Calculated properties

Within r2SCAN, Ti4AsN3 (P63/mmc) is found to have a nearest-neighbour Ti–N distance of 2.10 Å and a nearest-neighbour Ti–As distance of 2.58 Å.

La4NiIr (C2/m) was studied in r2SCAN, where its nearest-neighbour La–Ir distance equals 2.85 Å and its nearest-neighbour La–Ni distance equals 2.85 Å.

Within r2SCAN+U, Li4FeSbTe2O12 (P1) is found to have a nearest-neighbour Te–O distance of 1.86 Å, a nearest-neighbour Li–O distance of 1.90 Å, a nearest-neighbour Fe–O distance of 1.95 Å and a nearest-neighbour Sb–O distance of 1.95 Å.

Within r2SCAN, Ca2MgGa3 (Cm) is found to have a Ga–Ga nearest-neighbor distance of 2.60 Å, a nearest-neighbour Mg–Ga distance of 2.70 Å and a nearest-neighbour Ca–Ga distance of 3.12 Å.

Ni5Pd4Cu2 (P-1) was studied in r2SCAN, where its Ni–Ni nearest-neighbor distance equals 2.46 Å, its nearest-neighbour Pd–Cu distance equals 2.54 Å and its nearest-neighbour Ni–Pd distance equals 2.55 Å.

Within r2SCAN+U, Ba4Mn3ThO12 (R-3m) is found to have a nearest-neighbour Mn–O distance of 1.86 Å, a nearest-neighbour Th–O distance of 2.26 Å and a nearest-neighbour Ba–O distance of 2.77 Å.

KIn2PaCl8 (P2/m) was studied in r2SCAN+rVV10, where its nearest-neighbour Pa–Cl distance equals 2.52 Å, its nearest-neighbour In–Cl distance equals 2.79 Å and its nearest-neighbour K–Cl distance equals 3.09 Å.

TaSn2 (Fddd) was studied in r2SCAN, where its Ta–Ta nearest-neighbor distance equals 2.84 Å and its nearest-neighbour Ta–Sn distance equals 2.87 Å.

La2NpO6 (C2/m) was studied in r2SCAN, where its nearest-neighbour Np–O distance equals 1.93 Å and its nearest-neighbour La–O distance equals 2.35 Å.

LaYAl2 (Fm-3m) was studied in r2SCAN, where its nearest-neighbour La–Al distance equals 3.21 Å and its nearest-neighbour Y–Al distance equals 3.21 Å.

Within r2SCAN+rVV10, MgCdPo2 (R3m) is found to have a nearest-neighbour Mg–Po distance of 2.87 Å and a nearest-neighbour Cd–Po distance of 2.90 Å.

Within r2SCAN+rVV10, KAg3Br6 (Cmmm) is found to have a nearest-neighbour Ag–Br distance of 2.56 Å and a nearest-neighbour K–Br distance of 3.29 Å.

Within r2SCAN, Rb2Li2SnO4 (C2/m) is found to have a nearest-neighbour Li–O distance of 1.89 Å, a nearest-neighbour Sn–O distance of 2.07 Å and a nearest-neighbour Rb–O distance of 2.94 Å.

Within r2SCAN+rVV10, Na4BiH (C2/m) is found to have a nearest-neighbour Na–H distance of 2.32 Å and a nearest-neighbour Na–Bi distance of 3.20 Å.

Within r2SCAN, K2Pb4Si8O21 (P-1) is found to have a nearest-neighbour Si–O distance of 1.58 Å, a nearest-neighbour Pb–O distance of 2.25 Å and a nearest-neighbour K–O distance of 2.71 Å.

Within r2SCAN, Mg2Ag7ZnSb2 (Cmmm) is found to have an Ag–Ag nearest-neighbor distance of 2.84 Å, a nearest-neighbour Ag–Zn distance of 2.85 Å, a nearest-neighbour Mg–Ag distance of 2.86 Å and a nearest-neighbour Ag–Sb distance of 2.89 Å.

Ti3Pt2Ga (P4/mmm) was studied in r2SCAN, where its nearest-neighbour Ti–Pt distance equals 2.76 Å and its Ga–Ga nearest-neighbor distance equals 2.82 Å.

CsCu3S2 (P-3m1) was studied in r2SCAN+rVV10, where its nearest-neighbour Cu–S distance equals 2.16 Å and its nearest-neighbour Cs–S distance equals 3.50 Å.

C12H15Cl2CoN4O (P-1) was studied in r2SCAN+rVV10, where its nearest-neighbour O–H distance equals 0.98 Å, its nearest-neighbour N–H distance equals 1.03 Å, its nearest-neighbour C–H distance equals 1.08 Å, its nearest-neighbour C–N distance equals 1.27 Å, its nearest-neighbour Co–N distance equals 1.86 Å and its nearest-neighbour H–Cl distance equals 2.11 Å.

RaPb3Cl8 (Pm-3m) was studied in r2SCAN+rVV10, where its nearest-neighbour Pb–Cl distance equals 3.04 Å and its nearest-neighbour Ra–Cl distance equals 3.17 Å.

Cs2SbF8 (C2/m) was studied in r2SCAN, where its nearest-neighbour Sb–F distance equals 1.89 Å, its F–F nearest-neighbor distance equals 1.98 Å and its nearest-neighbour Cs–F distance equals 2.92 Å.

Within r2SCAN, URh6In (P4/mmm) is found to have a Rh–Rh nearest-neighbor distance of 2.74 Å, a nearest-neighbour U–Rh distance of 2.77 Å and a nearest-neighbour Rh–In distance of 2.79 Å.

Within r2SCAN, Zr2PdAl2 (P4/mbm) is found to have a nearest-neighbour Pd–Al distance of 2.50 Å and a nearest-neighbour Zr–Al distance of 2.81 Å.

Cs3Pb2I4Cl3 (Imm2) was studied in r2SCAN+rVV10, where its nearest-neighbour Pb–Cl distance equals 2.83 Å, its nearest-neighbour Pb–I distance equals 3.13 Å, its nearest-neighbour Cs–Cl distance equals 3.56 Å and its nearest-neighbour Cs–I distance equals 3.78 Å.

LiCd2GaS4 (I-42m) was studied in r2SCAN, where its nearest-neighbour Ga–S distance equals 2.29 Å, its nearest-neighbour Li–S distance equals 2.47 Å and its nearest-neighbour Cd–S distance equals 2.53 Å.

SrCaZnN2 (I4mm) was studied in r2SCAN, where its nearest-neighbour Zn–N distance equals 1.82 Å, its nearest-neighbour Ca–N distance equals 2.41 Å and its nearest-neighbour Sr–N distance equals 2.50 Å.

URuAl (P-62m) was studied in r2SCAN, where its nearest-neighbour Ru–Al distance equals 2.60 Å and its nearest-neighbour U–Ru distance equals 2.90 Å.

TlNpSe2F (P21/m) was studied in r2SCAN+rVV10, where its nearest-neighbour Np–F distance equals 2.08 Å, its nearest-neighbour Np–Se distance equals 2.80 Å and its nearest-neighbour Tl–F distance equals 2.86 Å.

Na3Fe2O6 (C2) was studied in r2SCAN+U, where its nearest-neighbour Fe–O distance equals 1.84 Å and its nearest-neighbour Na–O distance equals 2.22 Å.

Within r2SCAN+rVV10, K2LaBr5 (Pnma) is found to have a nearest-neighbour La–Br distance of 2.97 Å and a nearest-neighbour K–Br distance of 3.30 Å.

Within r2SCAN+U, NiMn3Am4O12 (P-1) is found to have a nearest-neighbour Mn–O distance of 1.90 Å, a nearest-neighbour Ni–O distance of 2.03 Å and a nearest-neighbour Am–O distance of 2.34 Å.

CaIrZn2 (Cmcm) was studied in r2SCAN, where its nearest-neighbour Ir–Zn distance equals 2.55 Å and its nearest-neighbour Ca–Ir distance equals 2.91 Å.